{"formula": "Hf0.5Zr0.5O2:La,Y (antipolar Pbca, La = 3.12% of cations, Y = 3.12% of cations, compensating V_O = 1.56% of O sites)", "case": "cell and ions relaxed to zero stress, single Hf15Zr15LaYO63 SQS cell", "xc": "r2SCAN+rVV10", "volume per cation site [Å³]": 33.73}
{"formula": "C", "sg": "Fd-3m", "case": "Mg on C's site, in its lowest form at each charge", "xc": "r2SCAN meta-GGA", "relaxation volume (charge -1, Fermi level at the valence band top) [Å³]": 11.0, "relaxation volume (charge -1, Fermi level at the conduction band bottom) [Å³]": 10.2, "slope of the formation energy with tensile biaxial strain in the (001) plane (charge -1, Fermi level at the valence band top) [meV/%]": -555, "slope of the formation energy with tensile strain under uniaxial stress along [110] (charge -1, Fermi level at the valence band top, minimum over orientations) [meV/%]": -301, "slope of the formation energy with tensile strain under uniaxial stress along [110] (charge -1, Fermi level at the valence band top, maximum over orientations) [meV/%]": -247}
{"formula": "Nb2N", "sg": "P-31m", "case": "interstitial cobalt (Co_i) diffusion", "xc": "PBEsol on r2SCAN geometries", "remark": "not checked against measurements; a lower path may be missing", "migration barrier (within the (001) plane) [eV]": 1.37, "upper bound on the migration barrier (in all three dimensions) [eV]": 2.22, "solution energy at the highest saddle (against bulk Co) [eV]": 4.67}
{"formula": "gaseous GaFI", "case": "name: fluoroiodogallium", "xc": "binary-encounter-Bethe (BEB) theory on Hartree-Fock orbitals with an ωB97M-V threshold", "remark": "not checked against measurements", "electron-impact ionization rate coefficient (Maxwellian electrons, kT = 2 eV) [m³/s]": 3.6e-16, "electron-impact ionization rate coefficient (Maxwellian electrons, kT = 3 eV) [m³/s]": 2.7e-15, "electron-impact ionization rate coefficient (Maxwellian electrons, kT = 5 eV) [m³/s]": 1.5e-14, "electron-impact ionization rate coefficient (Maxwellian electrons, kT = 10 eV) [m³/s]": 7e-14}
{"formula": "O-covered Re(0001) (3.8 O atoms per nm² on the terrace)", "case": "etch step *ReO + *O → ReO2(g) (the Re is an adatom, and takes O from the terrace), cell area 1.05 nm²", "xc": "transition-state theory on rev-vdW-DF2//r2SCAN+rVV10", "remark": "not checked against measurements; the products lie above the transition state", "log10 of the rate constant of crossing the barrier in s⁻¹ (25 °C)": 2.7, "log10 of the rate constant of crossing the barrier in s⁻¹ (250 °C)": 6.8, "log10 of the rate constant of crossing the barrier in s⁻¹ (600 °C)": 9.0}
{"formula": "α-cristobalite SiO2(101) surface with 4.9 single silanol groups per nm²", "case": "C atom (in C3H9HfO3; bonded to 3 H and O; one of 3 alike) of the adsorbed product of the step O-H* + Hf(OMe)4 → O-Hf(OMe)3* + MeOH, adsorption density 0.61 nm⁻²", "xc": "r2SCAN ΔSCF on r2SCAN+rVV10 geometries", "remark": "not checked against measurements; the product may have lower forms", "core-level C 1s binding-energy shift (relative to C bonded to 3 H and O in gaseous Hf(OMe)4) [eV]": 0.04, "initial-state part of the C 1s shift (relative to C bonded to 3 H and O in gaseous Hf(OMe)4) [eV]": 0.67, "final-state (screening) part of the C 1s shift (relative to C bonded to 3 H and O in gaseous Hf(OMe)4) [eV]": -0.63}
{"formula": "an O vacancy in a stack of monoclinic HfO2(001) between TiN(111) electrodes", "case": "4.5 Å from the electrode's outer plane at interface 1, in the monoclinic HfO2, at a site bonded to 3 Hf, 6.3×10¹³ per cm²", "xc": "r2SCAN meta-GGA", "remark": "one site in one model", "number of Bader electrons that the electrode gains from the defect": 0.03, "shortest distance across the vacancy, Hf-Hf [Å]": 3.35}
{"formula": "zinc-blende BP", "sg": "F-43m", "case": "S_P, charge +1, defect conc. 1E20 cm-3, w/o free-carrier scattering", "xc": "PBEsol (partly with r2SCAN force constants) + T-matrix and Boltzmann transport", "remark": "the same calculation in r2SCAN missed its lab check on dopants that give free carriers", "lattice thermal conductivity at 300 K (free paths limited by boundaries to 20 nm) [W/(m K)]": 33.0, "lattice thermal conductivity at 300 K (free paths limited by boundaries to 100 nm) [W/(m K)]": 101, "lattice thermal conductivity at 300 K (free paths limited by boundaries to 1000 nm) [W/(m K)]": 268}